Calculated properties

* VCr$_{3}$Ru$_{4}$ (space group Im$\bar{3}$m): PET-OMat-S (machine-learned potential) elastic Debye temperature 374.5 K
* ZnPtSn (space group F$\bar{4}$3m): GGA-PBEsol elastic Debye temperature 185.5 K
* Cs$_{2}$SrMg$_{2}$S$_{4}$ (space group C2/m): GGA-PBEsol elastic Debye temperature 235.2 K
* MoNiRu (space group P-6m2): GGA-PBEsol elastic Debye temperature 368.1 K
* HfCu (space group P4/nmm): HSE06 hybrid DFT elastic Debye temperature 291.9 K
* Mg$_{4}$BiAsN$_{6}$ (space group Cm): GGA-PBEsol elastic Debye temperature 486.6 K
* Ti3W5 (space group C2): GGA-PBEsol elastic Debye temperature 323.7 K
* SnZrCl$_{6}$ (space group R$\bar{3}$): AM05 elastic Debye temperature 183.1 K
* K$_{2}$Mg$_{2}$AsP (space group P4mm), superlattice with 1/1 periodicity: GGA-PBEsol elastic Debye temperature 318.3 K
* Sr2Au3Ga (space group Pmm2): GGA-PBEsol elastic Debye temperature 166.4 K
* MgZn$_{3}$W$_{4}$O$_{16}$ (space group P2): GGA-PBEsol elastic Debye temperature 411.3 K
* K2Li2ZrSe4 (space group C2/m): GGA-PBEsol elastic Debye temperature 265.1 K